Calculated properties

Calculations on In5S5Cl (P21/m) with r2SCAN (remark: without LO-TO splitting) yield a highest zone-center phonon frequency of 334 cm⁻¹. With r²SCAN+rVV10 and r²SCAN, we obtain for As$_2$Se$_2$S (C2/m) a mean longitudinal polar phonon of 20 meV.